compound; symmetry; functional; result; measured
HgIn3Sb3Te; R3m, no. 160; PBEsol; "mean linear thermal expansion at 300 K in the full quasi-harmonic approximation by PBEsol 6.3 10⁻⁶/K; share of the other modes' expansion at 300 K that stiffening modes cancel, by PBEsol 36 %"; -
YRu2B2; Fddd, no. 70; PBEsol; "mean linear thermal expansion at 300 K in the full quasi-harmonic approximation by PBEsol 5.1 10⁻⁶/K; share of the positive part of the expansion at 300 K that modes with a negative Grüneisen parameter cancel, by PBEsol 4 %"; -
AcB2C2; I4/mcm, no. 140; PBEsol; "mean linear thermal expansion at 300 K in the full quasi-harmonic approximation by PBEsol 4.8 10⁻⁶/K; share of the other modes' expansion at 300 K that stiffening modes cancel, by PBEsol 4 %; absolute value of the mean linear thermal expansion at 300 K by PBEsol 4.7 10⁻⁶/K"; -
TbRu2CP; Cmcm, no. 63; PBEsol; "mean linear thermal expansion at 300 K in the full quasi-harmonic approximation by PBEsol 7.0 10⁻⁶/K; absolute value of the mean linear thermal expansion at 300 K by PBEsol 6.7 10⁻⁶/K"; -
NiSi2P3; Cc, no. 9; PBEsol; "mean linear thermal expansion at 300 K in the full quasi-harmonic approximation by PBEsol 3.0 10⁻⁶/K; share of the other modes' expansion at 300 K that stiffening modes cancel, by PBEsol 44 %"; -
LuZn12; I4/mmm, no. 139; PBEsol; "mean linear thermal expansion at 300 K in the full quasi-harmonic approximation by PBEsol 23.3 10⁻⁶/K; share of the other modes' expansion at 300 K that stiffening modes cancel, by PBEsol 0.0 %; product of the bulk modulus at 0 K and the squared mean linear expansion at 300 K by PBEsol 39.3 J/(m³ K²)"; -
PdP4; P21/c; PBEsol, fully quasi-harmonic; mean linear thermal expansion at 300 K in the full quasi-harmonic approximation by PBEsol 11.3 10⁻⁶/K; -
ZrAl4C4; P-3m1, no. 164; PBEsol, fully quasi-harmonic; mean linear thermal expansion at 300 K in the full quasi-harmonic approximation by PBEsol 6.3 10⁻⁶/K; -
Ca2Pt3Si5; Ibam, no. 72; PBEsol; "mean linear thermal expansion at 300 K in the full quasi-harmonic approximation by PBEsol 10.7 10⁻⁶/K; share of the other modes' expansion at 300 K that stiffening modes cancel, by PBEsol 0.0 %"; -
Mg5Rh8As3; Pm-3m, no. 221; PBEsol; "mean linear thermal expansion at 300 K in the full quasi-harmonic approximation by PBEsol 15.3 10⁻⁶/K; share of the other modes' expansion at 300 K that stiffening modes cancel, by PBEsol 0.0 %"; -
PmErCl6; P-6; PBEsol, fully quasi-harmonic; mean linear thermal expansion at 300 K in the full quasi-harmonic approximation by PBEsol 25.2 10⁻⁶/K; -
SrRu4Sb12; Im-3; PBEsol; "mean linear thermal expansion at 300 K in the full quasi-harmonic approximation by PBEsol 9.3 10⁻⁶/K; share of the other modes' expansion at 300 K that stiffening modes cancel, by PBEsol 2 %"; -
DyTaN2; P6_3/mmc, no. 194; PBEsol, fully quasi-harmonic; mean linear thermal expansion at 300 K in the full quasi-harmonic approximation by PBEsol 5.3 10⁻⁶/K; -
YBe2; Fd-3m, no. 227; PBEsol; "mean linear thermal expansion at 300 K in the full quasi-harmonic approximation by PBEsol 18.7 10⁻⁶/K; share of the other modes' expansion at 300 K that stiffening modes cancel, by PBEsol 0.0 %"; -
Y3Tc; Pnma, no. 62; PBEsol; "mean linear thermal expansion at 300 K in the full quasi-harmonic approximation by PBEsol 9.0 10⁻⁶/K; share of the other modes' expansion at 300 K that stiffening modes cancel, by PBEsol 0.0 %"; -
magnesium scandium sulfide thiospinel; -; PBEsol; "mean linear thermal expansion at 300 K in the full quasi-harmonic approximation by PBEsol 7.4 10⁻⁶/K; share of the other modes' expansion at 300 K that stiffening modes cancel, by PBEsol 17 %"; -
Ba3SnO; P6_3/m, no. 176; PBEsol; "mean linear thermal expansion at 300 K in the full quasi-harmonic approximation by PBEsol 15.9 10⁻⁶/K; share of the other modes' expansion at 300 K that stiffening modes cancel, by PBEsol 6 %"; -
TbTl; P4/mmm, no. 123; PBEsol; "mean linear thermal expansion at 300 K in the full quasi-harmonic approximation by PBEsol 18.5 10⁻⁶/K; share of the other modes' expansion at 300 K that stiffening modes cancel, by PBEsol 0.0 %; mismatch with 21 × 10⁻⁶/K of the mean linear thermal expansion at 300 K by PBEsol 4.3 10⁻⁶/K"; -
LiTi3N4; Cmmm, no. 65; PBEsol, fully quasi-harmonic; mean linear thermal expansion at 300 K in the full quasi-harmonic approximation by PBEsol 10.0 10⁻⁶/K; -
antiperovskite Ni3InN; -; PBEsol, fully quasi-harmonic; mean linear thermal expansion at 300 K in the full quasi-harmonic approximation by PBEsol 12.5 10⁻⁶/K; -
niobium diphosphide (NbP2); C2/m, no. 12; PBEsol; "mean linear thermal expansion at 300 K in the full quasi-harmonic approximation by PBEsol 5.3 10⁻⁶/K; share of the other modes' expansion at 300 K that stiffening modes cancel, by PBEsol 1 %"; -
Ca3Mg3CuTl2; P-62m; PBEsol; "mean linear thermal expansion at 300 K in the full quasi-harmonic approximation by PBEsol 22.1 10⁻⁶/K; share of the other modes' expansion at 300 K that stiffening modes cancel, by PBEsol 2 %; adiabatic warming under pressure at 300 K by PBEsol 11.0 K/GPa"; -
magnesium monosulfide (MgS); F-43m, no. 216; PBEsol; "mean linear thermal expansion at 300 K in the full quasi-harmonic approximation by PBEsol 5.1 10⁻⁶/K; share of the other modes' expansion at 300 K that stiffening modes cancel, by PBEsol 42 %"; MgS (cubic, Fm-3m): linear thermal expansion coefficient = 14.6 10⁻⁶/K
Na3TmTl4; Im-3m, no. 229; PBEsol; "mean linear thermal expansion at 300 K in the full quasi-harmonic approximation by PBEsol 29.3 10⁻⁶/K; share of the other modes' expansion at 300 K that stiffening modes cancel, by PBEsol 0.0 %; adiabatic warming under pressure at 300 K by PBEsol 13.9 K/GPa"; -